formula, symmetry, system, method, remark, effective defect formation energy in the stoichiometric compound at low temperature [eV]
Al8Mo3, C2/m, "molybdenum on the aluminum site (Mo(Al)), Al sublattice 4i, first neighbor Mo, first-neighbor distance 2.55 Å, cell choice β = 101°", r2SCAN + dilute-defect thermodynamics, not checked against measurements, 2.23
RhSi, P213, silicon on the rhodium site (Si(Rh)), PBEsol + dilute-defect thermodynamics, not checked against measurements; may not be converged with the cell's size, 3.49